crystal	case	method	shortest bond length Ir-Ir [Å]	longest bond length Ir-Ir [Å]	bond length Ir-C (to the adsorbate) [Å]
bare Ir(111)	surface Ir atom (bonded to 9 Ir, and to 2 C of the adsorbate; 0.1 Å above the adsorbate-free surface's top heavy atom; one of 2 alike) beside intact adsorbed benzene, coverage 0.98 per nm²	r2SCAN+rVV10	2.66	2.90	2.19